DFT results

Formula & Case & Functional & Remark & Core-level Si 2p3/2 binding-energy shift (relative to Si bonded to H and 3 Cl in gaseous SiHCl3) [eV] \\
\hline
β-Si3N4(0001) with 6.0 NH2 and 6.0 NH per nm² & Si atom (in ClHSi; bonded to H and Cl, and to 2 N of the surface) of the adsorbed product of the step N-H* + N-SiHCl2* → (N)2SiHCl* + HCl (earlier: SiHCl3 binds at N-H and loses Cl as HCl), coverage 0.67 per nm² & HSE06 ΔSCF on r2SCAN+rVV10 geometries & not checked against measurements; the product may have lower forms & -4.10 \\